DFT results

| crystal | space group | case | method | remark | result |
|---|---|---|---|---|---|
| GaAl$_{6}$As$_{7}$ | R3m | - | r2SCAN meta-GGA | - | formation energy -0.6 eV/atom |
| SrMg2Se3 | Immm | - | DFT (PBEsol) | - | formation energy -1.5 eV/atom |
| Zr$_{4}$GaZnC$_{2}$ | P-6m2 | - | HSE06 hybrid DFT | - | bulk modulus 124 GPa |
| ZrIrCuZn | I-4m2 | - | HSE06 hybrid DFT | - | calculated band gap 0.0 eV |
| CuAg$_{2}$Al$_{3}$O$_{6}$ | C2/m | - | r2SCAN meta-GGA | doubtful | hole mass (harmonic mean over directions) 3.021 m_e |
| Sr2Zn2In2CdGa3 | C2 | - | DFT (PBEsol) | - | formation energy -0.3 eV/atom |
| MgCd2ZnSe4 | Pm | at 1 GPa | r2SCAN meta-GGA | - | lowest optical phonon at the zone centre (negative if imaginary) 31.95 cm⁻¹; mean electronic relative permittivity 5.713; long-wavelength refractive index (mean over directions) 2.390 |
| Ga$_{5}$AlN$_{4}$As$_{2}$ | P3m1 | - | MACE-MPA-0 (machine-learned potential) | - | lowest optical phonon at the zone centre (negative if imaginary) 10.37 cm⁻¹ |
| ScSn | Cmcm | - | TM | - | density of states within about 0.2 eV of the Fermi level 0.574 states/eV per atom; mean Fermi velocity 4.391 10⁵ m/s |
| BaCu$_{2}$ | P6/mmm | - | DFT (PBEsol) | - | lowest optical phonon at the zone centre (negative if imaginary) 100.3 cm⁻¹ |
| Hg$_{3}$Zn$_{4}$S$_{7}$ | I-4m2 | - | Stillinger-Weber (force field) | - | bulk modulus 77 GPa |
| RbSrCO$_{3}$F | P-6m2 | +2% (10-10) biaxial strain, out-of-plane dimension fixed | r2SCAN meta-GGA | - | static dielectric constant 7 |